compound, method, remark, reaction energy for separately adsorbed reactants and products [eV]
the reaction RhCp(CO)* → Rh(Cp)* + CO* on Rh(100), RPBE//rev-vdW-DF2, "this method puts whole depositions too far uphill; a ligand is bound by another atom than usual; an adsorbate's ring lies on the surface, and has nearly left its metal", -0.85